DFT results

formula & symmetry & system & theory & remark & result \\
\hline
Hf₇TaO₁₆ & P1, #1 & - & r²SCAN & the magnetic order is undecided & largest site-resolved magnetic moment 0.36 μB; μ_0M 0.04 T; energy gain of the FM state over the most stable alternative spin configuration 1 meV per magnetic atom \\
KBaBiWO6 & F-43m & (210) surface & r²SCAN & - & E_surf 0.6 J m⁻² \\
Pd20Sb7 & R-3 & - & r²SCAN+rVV10 & - & shear modulus μ 33 GPa; Young's modulus E 92 GPa \\
Bi₂GeO₅ & Cmc2₁, #36 & - & r²SCAN+rVV10 & - & formation energy per atom -1.6 eV per atom \\
HfTaN2 & P4/mmm & (001) surface & r²SCAN & - & E_surf 1.5 J m⁻² \\
stannite Cu₂BeSnSe₄ & - & - & r²SCAN+rVV10 & - & ρ_calc 5.58 g/cm3; ΔE vs. competing phases 31 meV atom⁻¹; atomisation energy per atom 3.77 eV per atom \\
calcite-type InBO₃ & R3̄c, #167 & - & r²SCAN+rVV10 & - & splitting between the lowest and next conduction bands at the conduction band minimum 3.53 eV; minimum splitting between the top two valence bands near the VBM 0.20 eV; hole effective mass in the lightest direction 1.36 m_0; maximum eigenvalue of the hole effective-mass tensor 3.92 m_0; depth of the highest opposite-spin valence state below the valence band maximum 0.00 eV; energy separation to the next band at the valence band maximum 0.56 eV \\
KZnSb & P63/mmc & - & HSE06 & - & calculated smallest direct band-gap energy E_g,dir 1.42 eV; calculated fundamental gap including spin–orbit effects 1.21 eV \\
β-GaS(0001) & - & - & r²SCAN+rVV10 & - & E_surf 0.1 J m⁻² \\
tetragonal WSi₂ & - & temperature: 1600 & PET-MAD, by classical dynamics & - & linear thermal expansivity α averaged over 300–1600 K in MD with a foundation potential 9.8 10⁻⁶/K \\
Sr₂CoCrO₆ & Cm, #8 & - & r²SCAN+U & - & calculated smallest direct band-gap energy E_g,dir 0.53 eV \\
TiCo2Al5 & I4/mmm & - & r²SCAN & - & shear modulus μ 100 GPa \\
monoclinic LaVO₄ & - & - & r²SCAN & - & ρ_calc 5.04 g/cm3; ΔE vs. competing phases 10 meV atom⁻¹; atomisation energy per atom 6.60 eV per atom \\
Dy₂RuGe₂ & C2/m, #12 & - & r²SCAN & - & formation energy per atom -0.9 eV per atom \\
Ra2V3O9 & Cc & - & r²SCAN+U & - & bulk elastic modulus 80 GPa \\
CoAlSi & P2₁/m, #11 & - & r²SCAN & - & ρ_calc 4.71 g/cm3; ΔE vs. competing phases 67 meV atom⁻¹; atomisation energy per atom 4.69 eV per atom; DOS at the Fermi level 0.49 per eV per atom \\